We ran r2SCAN meta-GGA on rhombohedral HfHgSe2 (hafnium mercury selenide) in No. 166 (cell parameters taken from HfHgS2) and found that its calculated direct band gap is 0.384 eV.

When monoclinic BeZnPbTe3 (beryllium zinc lead telluride) in No. 9 is calculated with r2SCAN meta-GGA, the calculated direct band gap is 1.793 eV.

When BeS in P42/mnm is calculated with B3PW91, the calculated direct band gap is 5.384 eV.

When tetragonal B7N4P3 in No. 119 is calculated with HSE06 hybrid DFT, the calculated direct band gap is 1.671 eV.

When SrMgSe2 in R-3m (+0.5% biaxial strain in the (0001) plane) is calculated with PBEsol0, the calculated direct band gap is 3.666 eV.

We ran rMS-RPBEl on orthorhombic magnesium thiogallate (MgGa2S4) in No. 63 and found that its calculated direct band gap is 0.722 eV.

We ran HISS on triclinic ordered NbOI0.5Br1.5 in No. 1 (ε_[010] = +2%, uniaxial) and found that its calculated direct band gap is 2.318 eV.

When tetragonal BaLa2ZnSe5 (barium lanthanum zinc selenide) in No. 140 is calculated with r2SCAN meta-GGA, the calculated direct band gap is 1.353 eV.